First-principles data

[r2SCAN+rVV10] nonpolar o-phase (Pbcn) Hf0.5Zr0.5O2 (010) film with 2 layers of metal ions and vacuum on both sides, indexed on a 4.9 × 5.7 × 5.2 Å cell, Hf and Zr in alternate planes, bare (remark: this method missed its lab check; it may have no barrier to the lower form; only metastable): cation interlayer relaxation Δd_1,2 vs. bulk (counted from the higher-E_vac surface) = -1.0 %
[r2SCAN+rVV10] a free-standing (011) film of 8 cation layers cut from monoclinic (P21/c) ZrO2, bare (remark: this method missed its lab check): relative change in interlayer spacing from the bulk value for cation layers 1 and 2 (layer 1 at the surface, mean of the two faces) = -17.1 %, relative change in interlayer spacing from the bulk value for cation layers 2 and 3 (layer 1 at the surface, mean of the two faces) = 5.9 %, relative change in interlayer spacing from the bulk value for cation layers 3 and 4 (layer 1 at the surface, mean of the two faces) = -3.6 %, relative change in interlayer spacing from the bulk value for cation layers 4 and 5 (layer 1 at the surface, mean of the two faces) = 1.8 %
[r2SCAN+rVV10] suspended 8-cation-layer-thick membrane cut parallel to the (110) plane of polar orthorhombic HfO2 (Pmn2_1), indexed on a 3.4 × 5.1 × 3.8 Å cell, bare (remark: this method missed its lab check): relative change in interlayer spacing from the bulk value for cation layers 1 and 2 (layer 1 at the surface, mean of the two faces) = -1.2 %, relative change in interlayer spacing from the bulk value for cation layers 2 and 3 (layer 1 at the surface, mean of the two faces) = 0.1 %, relative change in interlayer spacing from the bulk value for cation layers 3 and 4 (layer 1 at the surface, mean of the two faces) = -0.1 %, relative change in interlayer spacing from the bulk value for cation layers 4 and 5 (layer 1 at the surface, mean of the two faces) = 0.0 %
[r2SCAN+rVV10] a free-standing (001) film of 6 cation layers cut from anatase (I41/amd) TiO2, 2×2 cell, with 8 H2O taken up on each face per 57 Å² cell (remark: not checked against measurements): relative change in interlayer spacing from the bulk value for cation layers 1 and 2 (layer 1 at the surface, mean of the two faces) = -0.6 %, relative change in interlayer spacing from the bulk value for cation layers 2 and 3 (layer 1 at the surface, mean of the two faces) = -0.2 %, relative change in interlayer spacing from the bulk value for cation layers 3 and 4 (layer 1 at the surface, mean of the two faces) = 0.2 %